Computed values

We ran DFT (PBEsol) on cubic Ag5Ca (No. 216) and found that its bulk modulus is 85 GPa.

We ran N12 on hexagonal ordered Ba0.5Ca0.5Se (No. 194) and found that its low-frequency dielectric constant is 12.8.